Simulation summary

We ran r²SCAN+U on Li$_{2}$CaNpF$_{8}$ [C2] and found that its cell volume per atom is 12.3 Å3/atom.